Computed values

ZrTiGe4O12 (C2), neutral O vacancy (site 3 of 6), 36-atom cell
functional: r2SCAN0
calculated largest energy gap near the Fermi level: 3.826 eV
calculated energy separation between the highest filled and lowest empty states: 3.826 eV